TiW2CrN2 (P4mm, No. 99), (110) slab, 6.3 Å thick
functional: PBEsol+DMFT
largest persistent d-electron local moment in the paramagnet: 0.262 μ_B
highest instantaneous on-site magnetic moment of the d electrons: 1.922 μ_B
quasiparticle mass enhancement 1/Z: 1.123

Ta2IrGa3 (P63/mmc), Nb substituting for Ta, 1 in 12
functional: hybrid DFT (HSE06)
mean density of states in a window of roughly ±0.4 eV centred on E_F: 0.400 states/eV per atom

MoNi3 (Pmmn), (001) surface, 13.2 Å film
functional: EAM (force field)
surface formation energy: 2.22 J/m²

potassium hexafluoroiridate(IV) (P-3m1, No. 164), Cs substitutional on K, sublattice concentration 1/6
functional: r²SCAN+D3(BJ)
net spin magnetic moment per cell: 3 μ_B
maximum spin magnetic moment on a single atom: 0.599 μ_B

indium zinc sulfide, 2D form
functional: DFT (PBEsol)
remark: doubtful
electron work function: 4.26 eV

W3MoSe7Te (Pm, No. 6), neutral W monovacancy (site 3 of 3), periodic cell with 24 atoms
functional: r²SCAN+D3(BJ)
average outward breathing displacement of the defect's nearest neighbours: 0.008 Å
maximum atomic displacement in the host lattice: 0.482 Å

Hf4GaAsN2 (P-6m2, No. 187), (11-20) slab, 6.6 Å thick
functional: r²SCAN+SOC
electron work function: 3.46 eV

trirutile nickel tantalate, As substitutional on Ni, sublattice concentration 1/4
functional: hybrid DFT (HSE06)
computed largest eigenvalue gap in the neighborhood of the Fermi level: 2.764 eV
computed E_LUMO − E_HOMO: 0.000 eV
net spin magnetic moment per cell: 5 μ_B
maximum spin magnetic moment on a single atom: 1.754 μ_B